DFT results

rev-vdW-DF2 on r2SCAN+rVV10 geometries run on hydrogenated amorphous silicon carbonitride (SiCN:H) with 21% H (modelled as Si46N32C26H28), reaction Si-C + HF → Si-F + H-C of one molecule with one Si-C bond, at one 1.91 Å bond picked as typical, with the attacked Si bonded to 2 N and 2 C, and the leaving C to 1 H and 3 Si at angles of 97°, 112° and 127° to the bond (remark: barely checked against measurements; the glass is a bond-switching model; this glass's gap and easiest reactions may be those of defects; probably about 0.2 eV too low, to judge by coupled cluster on molecules) finished: reaction barrier measured from the free molecule and the empty glass = 1.41 eV, E_act with respect to the molecule's most favorable state next to the bond = 1.96 eV
rev-vdW-DF2 run on reaction Ir(EtCp)* + O* → Ir(cyclo[C(CHCH3)CHCHCHCH])* + OH* on Ir(111) (remark: this method missed its lab check) finished: barrier height from the separately adsorbed reactants = 1.20 eV
DFT (r2SCAN) run on interstitial O in amorphous In-Ga oxide (In:Ga = 3:1), charge 0, as a peroxide ion, with O bonded to In at 2.23 Å, In at 2.24 Å, and O bonded to In at 2.07 Å, In at 2.17 Å (remark: a learned potential made the glass) finished: bond distance R_O–O = 1.458 Å, highest harmonic frequency from a partial Hessian of the defect atoms only = 931 cm-1, average partial charge of that oxygen from Bader analysis = -0.68 e
B2GP-PLYP-D3(BJ)//ωB97X-D3(BJ) run on gaseous Al(CF3)Cl2, name: dichloro(trifluoromethyl)aluminium finished: VIE = 11.82 eV, adiabatic ionisation potential (AIP) = 10.53 eV
r2SCAN on HSE06 geometries run on quartz (silica) (P3₂21), nearest-neighbor C_O–B_Si pair, charge 0, spin 1/2, about C1 symmetry, nucleus: O with 2 Si at 1.61 to 1.63 Å, 2.93 Å from the atom with the most spin finished: eQV_zz/h at the ¹⁷O nucleus = -5.44 MHz, N↑ − N↓ in the atom's Voronoi cell = 0.013 electrons
r2SCAN+rVV10 run on non-crystalline Al₂O₃, reaction Al-O + H2O → Al-OH + H-O of one molecule with one Al-O bond, at one 1.72 Å bond picked for a low transition state, with the attacked Al bonded to 4 O, and the leaving O to 3 Al at angles of 127° and 148° to the bond, before the molecule comes (remark: a learned potential made the glass) finished: Bader effective charge of the Al being attacked = 2.48 e, Bader charge of the leaving oxygen = -1.66 e
DFT (r2SCAN) run on wurtzite gallium nitride, Ru_Ga defect, charge +1 (remark: such values missed their lab check) finished: average change in nitrogen 1s binding energy from its perfect-crystal value for 3 atoms 1.9 Å from the defect center (initial-state approximation) = 1.15 eV, N 1s binding energy shift relative to defect-free bulk in the initial-state approximation (single atom 2.0 Å from the defect centre) = 1.03 eV, N 1s binding energy shift relative to defect-free bulk in the initial-state approximation (single atom 3.1 Å from the defect centre) = 0.50 eV
PBEsol + non-self-consistent spin-orbit coupling on rescaled r2SCAN geometries run on osmium (P6₃/mmc), isolated [21̄1̄0] nanowire with a diameter of 0.63 nm, made, 6 atoms per repeat finished: N(E_F) = 1.65 states/(eV atom)
B3LYP-D4/C-PCM run on aqueous cleavage of the Si-O bond of Si(OH)2-O in the ring Si(OH)2O(SiH2O) (a cluster model of strained SiO2) by HF with H3O⁺, 3 further explicit waters, etchant at 1 mol/L, its parts already together, associative path (remark: this method missed its lab check) finished: free energy difference at 25 °C between the two points that fix the ωB97M-V barrier (upper minus lower) = 31.2 kJ mol⁻¹
HSE06 (partly with r2SCAN force constants) + T-matrix and Boltzmann transport run on C (Fd-3m), V on C's site, charge +1, V relaxed off the site, no free-carrier scattering, 1e20 defects/cm³ (remark: the same calculation in r2SCAN missed its lab check on dopants that give free carriers; from a small supercell, whose images affect the defect strongly) finished: average defect scattering rate of 4 THz phonons from the force-constant difference alone = 0.25 ns⁻¹, average defect scattering rate of 6 THz phonons from the force-constant difference alone = 1.3 ns⁻¹, average defect scattering rate of 8 THz phonons from the force-constant difference alone = 4.5 ns⁻¹, average defect scattering rate of 12 THz phonons from the force-constant difference alone = 30 ns⁻¹, average defect scattering rate of 16 THz phonons from the force-constant difference alone = 160 ns⁻¹, average defect scattering rate of 24 THz phonons from the force-constant difference alone = 130 ns⁻¹
rev-vdW-DF2 run on bilayer of PtSSe (S-Pt-Se from the bottom) on H-MoTe2 sliding from AbA BaC to AbA CbA stacking, sites lettered from the bottom, anions in capitals, strained to a common lattice (remark: not checked against measurements; sensitive to the choice of valence shells) finished: interlayer binding energy (in AbA CbA stacking) = 22.17 meV/Å², sliding barrier (out of AbA CbA stacking) = 24.31 meV per unit cell, sliding barrier per area (out of AbA CbA stacking) = 2.199 meV/Å², energy barrier for sliding out of AbA BaC stacking = 23.68 meV per unit cell, peak interlayer shear stress (out of AbA CbA stacking) = 593 MPa
PBEsol on r2SCAN geometries run on substitutional Sn on the Ta site in amorphous Ta₃₆Si₁₄N₅₀, mean over sites (remark: not checked against measurements; a learned potential made the glass; the glass settled further at some sites; only 1 site gave a value) finished: site-substitution energy against elemental bulk Sn and Ta = 3.24 eV
r2SCAN+rVV10 run on single Re atom on free-standing monolayer 1H-WSe₂ with a single W vacancy (remark: this method missed its lab check; a second code binds it more weakly) finished: −ΔE_ads at the most stable site, relative to the free atom = 11.95 eV
B3LYP-D4/C-PCM run on second saddle point on the path by which water cleaves the Ge–Si bond of the SiGe model compound Ge(OH)₂F-SiH₃ in aqueous solution, 3 further explicit waters, in pure water, associative path; at this point: Ge-Si breaks finished: Ge–Si(leaving group) distance = 3.579 Å, imaginary frequency magnitude = 82 cm-1
r2SCAN+rVV10 with HSE06 band edges run on ordered In₀.₇₅Al₀.₂₅As (P4̄3m), P_Al defect, an ordered alloy finished: zero-phonon transition energy for hole capture by the q = +1 defect = 0.58 eV, lattice relaxation energy for hole capture by the +1 charge state = 0.18 eV, mean phonon energy E_ph for capture of a hole by the +1 charge state = 22 meV, lower bound on the Huang–Rhys factor S for hole capture in charge state +1 = 8.3, classical energy barrier for hole capture by multiphonon emission at charge +1 = 0.23 eV, emission bandwidth at 300 K for hole capture by a center of charge +1 = 0.23 eV
r2SCAN-D4//ωB97X-D3(BJ) run on the gas-phase dissociative electron attachment e⁻ + Nb(SiH3)Cl4 → NbCl4⁻ + SiH3 (remark: not checked against measurements) finished: thermochemical onset at 0 K = -1.05 eV
DFT-PBEsol run on wurtzite AlN alloyed with Mg and Ti at 16.7% and 16.7% of the cation sites, respectively, (0001) film at -2% biaxial strain, one quasi-random Al32Mg8Ti8N48 cell, single domain (remark: the same calculation in r2SCAN+rVV10 missed its lab check) finished: clamped-film piezoelectric coefficient d33,f along the film normal = 4.75 pm/V
hybrid DFT (HSE06) run on fluorine substituting for oxygen in amorphous indium gallium zinc oxide (In:Ga:Zn = 4:1:1), at an O site originally bonded to In at 2.12 Å, In at 2.15 Å, In at 2.17 Å, In at 2.20 Å (remark: a learned potential made the glass; not checked against measurements; one site in one model; includes a lasting rearrangement of the glass) finished: transition level ε(+/-) measured down from the CBM = -1.06 eV
optB88-vdW//rev-vdW-DF2 run on reaction CH₃C(CH₃)N* + O* → CH₃C(CH₂)N* + OH* on the Mo(111) surface (remark: not checked against measurements) finished: ΔE_r (each adsorbed species calculated separately) = 0.16 eV
hybrid DFT (HSE06) run on c-silicon, nearest-neighbor Feᵢ–Zn_Si pair, charge 0, spin 2, about Cs symmetry, nucleus: Si with 4 Si at 2.36 to 2.40 Å and 1 Fe at 2.91 Å, 2.91 Å from the atom with the most spin, mean of 2 alike finished: N↑ − N↓ in the atom's Voronoi cell = 0.003 electrons, integrated s spin density inside the atomic PAW sphere = 0.003 electrons, N_d↑ − N_d↓ in the atom's PAW sphere = 0.001 electrons
r2SCAN+rVV10 run on free-standing (001)-oriented anatase TiO₂ film (I41/amd, 6 cation layers thick), 2×2 cell, with 3 HF taken up on each face per 57 Å² cell (remark: the same calculation in HSE06 missed its lab check; sensitive to the arrangement of H; the k-mesh can miss a band edge) finished: IE from the bulk valence band edge (two-face mean) = 7.80 eV
RPBE//rev-vdW-DF2 run on reaction Ru(tmm)(CO)* → Ru(tmm)* + CO* on Ru/Si-terminated CsCl-type RuSi(110), tmm: trimethylenemethane (remark: this method puts whole depositions too far uphill) finished: ΔE_r (each adsorbed species calculated separately) = 0.17 eV
transition-state theory on r2SCAN+rVV10 run on amorphous WO₃, OH coverage 4.1 nm⁻² (native WOx model), bis(acetylacetonato)dicarbonylruthenium adsorbed, 1.46 nm² cell (remark: not checked against measurements; one patch of a glass that a learned potential made) finished: Arrhenius desorption activation energy of the intact molecule at 250 °C = 1.17 eV, log10 of the attempt frequency for molecular desorption in s⁻¹ at 250 °C = 20.3, log10 of the rate constant for non-dissociative desorption in s⁻¹ at 150 °C = 6.4, log10 of the rate constant for non-dissociative desorption in s⁻¹ at 250 °C = 9.1, log10 of the rate constant for non-dissociative desorption in s⁻¹ at 350 °C = 10.9, log10 of the rate constant for non-dissociative desorption in s⁻¹ at 450 °C = 12.2
LAK run on Nb₅Te₄ (I4/m), r2SCAN structure finished: mean Fermi velocity v_F = 3.89 ×10⁵ m/s
PBE0-D3(BJ)//ωB97X-D3(BJ) run on gas-phase ligand substitution of ZrCl₄ with SiH₃N(CH₃)₂, giving Zr(N(CH₃)₂)Cl₃ and releasing SiH₃Cl (remark: not checked against measurements) finished: enthalpy of activation at 298 K (singlet pathway, from separated reactants) = 19.2 kJ mol⁻¹
PBEsol on r2SCAN+rVV10 geometries run on a shorted capacitor of wurtzite GaN (0001) between W-ended WN(0001) electrodes, 8 cation planes thick, NiAs-type WN strained to fit the film, single domain (remark: the same calculation in HSE06 missed its lab check; an interface reacted; carriers spilled into the film in r2SCAN+rVV10, so barriers and fields reflect a pinned band edge, not the interface; in GaN, electron barriers came out too high and hole barriers too low) finished: n-type Schottky barrier with polarisation pointing away from the interface = -0.46 eV, electron barrier Φ_e at the interface with positive bound polarization charge = 0.06 eV, p-type SBH (polarization away from the interface) = 2.35 eV, Φ_p (P pointing toward the interface) = 1.84 eV
ωB97X-D3(BJ) run on gaseous MoMeF4⁻, triplet, anion of: tetrafluoro(methyl)molybdenum finished: Mo–C distance = 2.100 Å, centre-to-ligand Mo–F distance = 1.930 Å, smallest C–Mo–F bond angle = 94 degrees, max. bond angle C-Mo-F = 96 degrees, smallest fluorine–molybdenum–fluorine angle = 89 degrees, largest fluorine–molybdenum–fluorine bond angle = 170 degrees
ωB97M-V//ωB97X-D3(BJ) run on removal of one hydrogen atom from an isolated CHFBr molecule to leave CFBr (remark: not checked against measurements) finished: bond strength (BDE, 0 K) = 3.20 eV
TASK run on oxygen vacancy near the HfO₂/Si(001) interface, 6.5 Å into the amorphous HfO2 from interface 1, the upper (001) face of Si against HfO2, at a site bonded to 3 Hf (remark: one site in one model; one charge is only metastable; the same calculation in HSE06 missed its lab check) finished: E(+1/0) − E_V, with E_V of Si = 1.26 eV
DFT (r2SCAN) run on a-InGaZnO (In:Ga:Zn = 1:1:2), O atom (bonded to 2 In, 1 Ga and 1 Zn; 3.02 Å from the defect) at an O vacancy holding one H (charge +1; as H on metal; the missing O was bonded to 1 In, 1 Ga and 2 Zn; nearest metals In at 2.0 Å, Zn at 2.3 Å, Zn at 2.4 Å, Ga at 2.7 Å and Zn at 3.5 Å) (remark: not checked against measurements; a learned potential made the glass; includes a lasting rearrangement of the glass; without the cell's charged background, about 0.2 eV higher per unit of positive charge; with the core hole its sign may differ) finished: initial-state chemical shift of the O 1s binding energy from its mean in the defect-free film = 0.34 eV, initial-state ΔBE(O 1s) vs. the same atom without the defect = 0.06 eV
DFT (r2SCAN) run on amorphous indium gallium oxide with an atomic In:Ga ratio of 1:1, O atom (bonded to 2 In and 1 Ga; 2.49 Å from the defect) at an O vacancy holding one H (charge +1; as H on metal; the missing O was bonded to 2 In and 2 Ga; nearest metals In at 2.2 Å, Ga at 2.4 Å, Ga at 2.4 Å, In at 2.8 Å and Ga at 3.4 Å) (remark: such values missed their lab check; a learned potential made the glass) finished: ¹⁷O C_Q = 5.33 MHz, η (EFG) = 0.49
scalar-relativistic MP2 run on isolated neutral Cu–Y diatomic system, lowest electronic state found, spin-unrestricted (remark: unlike r2SCAN's) finished: number of spin-up minus spin-down electrons with the atoms 1.8 Å apart = 0.00, number of spin-up minus spin-down electrons with the atoms 2 Å apart = 0.00